portlandite (slaked lime) | HSE06 (remark: the highest of several in any direction) | LO phonon at Γ: 3884 cm⁻¹
sellaite (magnesium fluoride) | LDA (remark: the highest of several in any direction) | LO phonon at Γ: 633 cm⁻¹